DFT-HSE06 predicts that MgAu2Ga (space group Fm-3m) (+2.4% biaxial strain in the (001) plane) (remark: doubtful) has a mean Fermi speed of 14.01 10⁵ m/s.
DFT-PBEsol gives ZrZnPbAl (space group Pmmm) (under biaxial strain of -1.6% in the (001) plane) (remark: doubtful) a mean Fermi speed of 5.766 10⁵ m/s.